Simulation summary

At the r2SCAN level, a (101)-oriented slab of LaSc₅Zn₄ (approximately 10 Å thick, indexed in the ordered unit cell, with Zr on the outermost Sc sites) shows an electronic density of states near the Fermi level (within about 0.2 eV) of 1.058 states/eV per atom. At the r2SCAN level, NiBi₂ in Pa3̄, #205 shows an electronic density of states near the Fermi level (within about 0.4 eV) of 0.469 states/eV per atom. According to HSE06, the (0 1 0) NaPSe₃ surface in C2/m, #12 (slab thickness = 15.3 Å) has a calculated VBM–CBM gap of 2.10 eV. According to r2SCAN, neutral antisite Eu on the Zn sublattice in EuZn in P4/mmm, #123 (32 atoms per supercell) has an electronic density of states near the Fermi level (within about 0.4 eV) of 1.913 states/eV per atom, a spin polarization near the Fermi level of 0.63 %, a total spin magnetic moment of the cell of 7.709 μB and a maximum site-projected spin moment of 7.138 μB. According to MACE-MPA-0 (machine-learned potential), the (112̄0) TiTa₂NbMo₄ surface in R3̄m, #166 (slab thickness = 4.5 Å) has a surface energy σ of 2.34 J/m². At the r2SCAN+D3(BJ) level, the neutral S vacancy (site 2 of 4) in TaW₂S₄Se₂ in Cm, #8 (27 atoms per supercell) shows a mean outward NN displacement Δr around the defect of -0.046 Å and a largest displacement of a host atom of 0.127 Å. At the vdW-DF2 level, Ta substituting for Ti in ZrTiMoCu in F4̄3m, #216 (sublattice concentration 1/8) shows an electronic density of states near the Fermi level (within about 0.4 eV) of 0.855 states/eV per atom. According to r2SCAN, Ni substituting for Ge (site 1 of 2) in Y₈Ge₅Te in I4̄, #82 (sublattice concentration 1/10) has a lattice parameter along the a axis of 8.879 Å, a c-axis lattice parameter of 8.905 Å, an average of the 8 shortest interatomic distances from the doping site of 2.980 Å and an atomic volume change ΔΩ/Ω_0 of -0.397 %.